Simulation summary

With (RPA+rSE)@PBEsol//r2SCAN+rVV10, we obtain for the reaction HCl(g) → HCl(surface, split or whole) on HCl-adsorbed bixbyite In2O3(111) (0.6 HCl/nm², initially bare) (surface unit cell of 1.78 nm²) (remark: not checked against measurements) an average ΔE of reaction over the coverage range from zero to the present coverage of -2.49 eV.

Calculations on the reaction H(g) → H(surface) on initially unpassivated InP(110) with hydrogen adsorbed to an areal density of 8.2 atoms/nm² (surface unit cell of 1.47 nm²) with RPBE//r2SCAN+rVV10 (remark: r2SCAN+rVV10 missed its lab check on metals) yield an average ΔE of reaction over the coverage range from zero to the present coverage of -2.38 eV.

With HSE06//r2SCAN+rVV10, we obtain for the reaction O(surface) + 2 HF(g) → 2 F(surface) + H2O(g) on fluorinated w-ZnO(0001) (5.6 bridging F nm⁻²) after O → 2 F substitution at 2.8 O sites nm⁻² (surface unit cell of 1.08 nm²) (remark: not checked against measurements; a rebuilt layer, which a real surface needn't reach; the polar slab has an unscreened field) an average ΔE of reaction over the coverage range from zero to the present coverage of -1.58 eV and an average reaction energy from 1.9 per nm² to this coverage of -1.54 eV.

With r2SCAN+rVV10, we obtain for the reaction 1/2 S2(g) → S(surface) on initially clean Cu(110) after adsorption of 2.8 S atoms per nm² (surface unit cell of 0.72 nm²) (remark: this method missed its lab check) an average ΔE of reaction over the coverage range from zero to the present coverage of -2.79 eV and an average reaction energy from 1.4 per nm² to this coverage of -2.81 eV.

Calculations on the reaction HCl(g) → Cl(surface) + 1/2 H2(g) on clean p(2×2)-reconstructed Ge(100) surface with asymmetric (buckled) dimers after uptake of 3.1 Cl atoms/nm² (surface unit cell of 1.28 nm²) with RPBE//r2SCAN+rVV10 (remark: r2SCAN+rVV10 missed its lab check on metals) yield an average ΔE of reaction over the coverage range from zero to the present coverage of -0.89 eV.

With HSE06//r2SCAN+rVV10, we obtain for the reaction 1/2 O2(g) → O(surface) on 1L MoS2, adsorbed oxygen at an areal density of 11.5 atoms/nm² (surface unit cell of 1.40 nm²) (remark: not checked against measurements; a rebuilt layer, which a real surface needn't reach) an average ΔE of reaction over the coverage range from zero to the present coverage of -0.98 eV and an average reaction energy from 8.6 per nm² to this coverage of -1.02 eV.

Calculations on the reaction O(surface) + F2(g) → 2 F(surface) + 1/2 O2(g) on originally adsorbate-free amorphous Al2O3 following oxygen-to-fluorine exchange (9.9 O removed per nm², 2 F added per O removed) (surface unit cell of 1.11 nm²) with RPBE//r2SCAN+rVV10 (remark: not checked against measurements; a rebuilt layer, which a real surface needn't reach; one patch of a glass that a learned potential made; the slab may be too thin) yield an average ΔE of reaction over the coverage range from zero to the present coverage of -4.41 eV.

With rev-vdW-DF2//r2SCAN+rVV10, we obtain for the reaction HCl(g) → Cl(surface) + 1/2 H2(g) on initially bare Pt(111), after adsorbing 5.0 Cl per nm² (0.80 nm² cell) (remark: r2SCAN+rVV10 missed its lab check; r2SCAN+rVV10's magnetism here may be an artefact) an average ΔE of reaction over the coverage range from zero to the present coverage of -0.51 eV.

With RPBE//r2SCAN+rVV10, we obtain for the reaction OH(surface) + 1/2 Cl2(g) → Cl(surface) + 1/2 O2(g) + 1/2 H2(g) on hydroxylated anatase TiO2(001) [4.7 terminal OH nm⁻², 1.6 OH nm⁻² → Cl] (surface unit cell of 1.28 nm²) (remark: not checked against measurements) an average ΔE of reaction over the coverage range from zero to the present coverage of 1.37 eV.

With RPBE//r2SCAN+rVV10, we obtain for the reaction HF(g) → HF(surface, split or whole) on initially bare a-InGaZnO4 with 6.0 HF adsorbed per nm² (surface unit cell of 1.16 nm²) (remark: not checked against measurements; a rebuilt layer, which a real surface needn't reach; one patch of a glass that a learned potential made) an average ΔE of reaction over the coverage range from zero to the present coverage of -1.06 eV and an average reaction energy from 3.4 per nm² to this coverage of -0.77 eV.

With rev-vdW-DF2//r2SCAN+rVV10, we obtain for the reaction OH(surface) + 1/2 Cl2(g) → Cl(surface) + 1/2 O2(g) + 1/2 H2(g) on amorphous HfO2 with 6.7 Cl per nm² put in place of OH, relative to a starting surface with 6.7 OH per nm² (surface unit cell of 1.20 nm²) (remark: not checked against measurements; a rebuilt layer, which a real surface needn't reach; one patch of a glass that a learned potential made) an average ΔE of reaction over the coverage range from zero to the present coverage of 1.49 eV.

With RPBE//r2SCAN+rVV10, we obtain for the reaction HF(g) → F(surface) + 1/2 H2(g) on initially clean Al(100) after adsorption of 25.1 F atoms per nm² (surface unit cell of 1.27 nm²) (remark: r2SCAN+rVV10 missed its lab check; a rebuilt layer, which a real surface needn't reach) an average ΔE of reaction over the coverage range from zero to the present coverage of -1.67 eV.

Calculations on the reaction 1/2 Cl2(g) → Cl(surface) on initially clean β-Si3N4(10-10) with 9.1 Cl/nm² adsorbed (surface unit cell of 1.32 nm²) with HSE06//r2SCAN+rVV10 (remark: not checked against measurements; a rebuilt layer, which a real surface needn't reach) yield an average ΔE of reaction over the coverage range from zero to the present coverage of -1.50 eV and an average reaction energy from 6.0 per nm² to this coverage of -0.31 eV.

With r2SCAN+rVV10, we obtain for the reaction 1/2 Cl2(g) → Cl(surface) on initially unpassivated RuAl(110) with chlorine adsorbed to an areal density of 1.0 atoms/nm² (surface unit cell of 1.00 nm²) (remark: this method missed its lab check; r2SCAN+rVV10's magnetism here may be an artefact) an average ΔE of reaction over the coverage range from zero to the present coverage of -2.48 eV.

With r2SCAN+rVV10, we obtain for the reaction HF(g) → F(surface) + 1/2 H2(g) on initially clean Ir(111) after adsorption of 3.9 F atoms per nm² (surface unit cell of 0.76 nm²) (remark: this method missed its lab check) an average ΔE of reaction over the coverage range from zero to the present coverage of 0.16 eV.

With rev-vdW-DF2//r2SCAN+rVV10, we obtain for the reaction OH(surface) + HBr(g) → Br(surface) + H2O(g) on rearranged form of hydroxylated hexagonal La2O3(0001), with OH, after replacing 0.8 OH per nm² by Br (1.20 nm² cell) (remark: not checked against measurements) an average ΔE of reaction over the coverage range from zero to the present coverage of -1.48 eV.

Calculations on the reaction OH(surface) + 1/2 F2(g) → F(surface) + 1/2 O2(g) + 1/2 H2(g) on α-quartz SiO2(0001) with 9.7 geminal silanols per nm², after replacing 0.7 OH per nm² by F (surface unit cell of 1.44 nm²) with rev-vdW-DF2//r2SCAN+rVV10 (remark: not checked against measurements) yield an average ΔE of reaction over the coverage range from zero to the present coverage of -0.35 eV.

Calculations on the reaction N(g) → N(surface) on initially bare NiAl(110), after adsorbing 8.7 N per nm² (0.92 nm² cell) with r2SCAN+rVV10 (remark: this method missed its lab check; a rebuilt layer, which a real surface needn't reach; r2SCAN+rVV10's magnetism here may be an artefact; this coverage is unstable against its neighbours, or a lower structure was missed) yield an average ΔE of reaction over the coverage range from zero to the present coverage of -5.22 eV.

With (RPA+rSE)@PBEsol//r2SCAN+rVV10, we obtain for the reaction HBr(g) → HBr(surface, split or whole) on initially bare MgO(100), after adsorbing 8.5 HBr per nm² (1.41 nm² cell) (remark: not checked against measurements; a rebuilt layer, which a real surface needn't reach) an average ΔE of reaction over the coverage range from zero to the present coverage of -1.16 eV.

Calculations on the reaction O(g) → O(surface) on (2×1)-reconstructed Si0.5Ge0.5(100) surface with every dimer atom capped by a single Cl, after adsorbing 19.6 × 10¹⁴ O atoms/cm² (surface unit cell of 1.23 nm²) with RPBE//r2SCAN+rVV10 (remark: r2SCAN+rVV10 missed its lab check on metals; a rebuilt layer, which a real surface needn't reach; one random arrangement of the alloy) yield an average ΔE of reaction over the coverage range from zero to the present coverage of -6.21 eV.

Calculations on the reaction HI(g) → I(surface) + 1/2 H2(g) on initially bare NiSi(010), in the setting Pnma, whose b is the shortest axis, after adsorbing 3.5 I per nm² (1.13 nm² cell) with rev-vdW-DF2//r2SCAN+rVV10 (remark: not checked against measurements; a rebuilt layer, which a real surface needn't reach; the starting surface has a lower form) yield an average ΔE of reaction over the coverage range from zero to the present coverage of -1.53 eV.

Calculations on the reaction 1/2 F2(g) → F(surface) on initially bare Mo(110), after adsorbing 21.5 F per nm² (0.84 nm² cell) with r2SCAN+rVV10 (remark: this method missed its lab check; a rebuilt layer, which a real surface needn't reach) yield an average ΔE of reaction over the coverage range from zero to the present coverage of -3.85 eV and an average reaction energy from 14.3 per nm² to this coverage of -2.99 eV.

Calculations on the reaction HF(g) → HF(surface, split or whole) on initially clean α-MoO3(010) surface after adsorption of 0.8 HF molecules per nm² (surface unit cell of 1.29 nm²) with RPBE//r2SCAN+rVV10 (remark: not checked against measurements; the slab may be too thin) yield an average ΔE of reaction over the coverage range from zero to the present coverage of 0.14 eV.

With r2SCAN+rVV10, we obtain for the reaction NH2(surface) + HBr(g) → Br(surface) + NH3(g) on AlN(0001), with NH2 on three in four of the top Al atoms and NH3 on the rest, after replacing 9.0 NH2 per nm² by Br (1.00 nm² cell) (remark: not checked against measurements; a rebuilt layer, which a real surface needn't reach; the polar slab has an unscreened field) an average ΔE of reaction over the coverage range from zero to the present coverage of -0.40 eV and an average reaction energy from 6.0 per nm² to this coverage of 0.13 eV.

Calculations on the reaction OH(surface) + HF(g) → F(surface) + H2O(g) on hydroxylated (010) face of beta-Ga2O3, originally bearing 5.8 terminal and 5.8 bridging OH per square nanometer, of which 11.6 per square nanometer are replaced by fluorine (surface unit cell of 1.37 nm²) with rev-vdW-DF2//r2SCAN+rVV10 (remark: not checked against measurements; a rebuilt layer, which a real surface needn't reach) yield an average ΔE of reaction over the coverage range from zero to the present coverage of -0.07 eV and an average reaction energy from 8.7 per nm² to this coverage of 0.28 eV.

Calculations on the reaction F(g) → F(surface) on clean p(2×2)-reconstructed Si(100) surface with asymmetric (buckled) dimers after uptake of 10.2 F atoms/nm² (surface unit cell of 1.18 nm²) with RPBE//r2SCAN+rVV10 (remark: r2SCAN+rVV10 missed its lab check on metals; a rebuilt layer, which a real surface needn't reach) yield an average ΔE of reaction over the coverage range from zero to the present coverage of -5.11 eV.

Calculations on the reaction H2S(g) → S(surface) + H2(g) on initially clean Ru(0001) after adsorption of 5.3 S atoms per nm² (surface unit cell of 0.76 nm²) with RPBE//r2SCAN+rVV10 (remark: r2SCAN+rVV10 missed its lab check) yield an average ΔE of reaction over the coverage range from zero to the present coverage of -1.99 eV.

With RPBE//r2SCAN+rVV10, we obtain for the reaction 1/2 H2(g) → H(surface) on initially bare W(110), after adsorbing 14.2 H per nm² (0.85 nm² cell) (remark: r2SCAN+rVV10 missed its lab check) an average ΔE of reaction over the coverage range from zero to the present coverage of -0.58 eV and an average reaction energy from 10.6 per nm² to this coverage of -0.51 eV.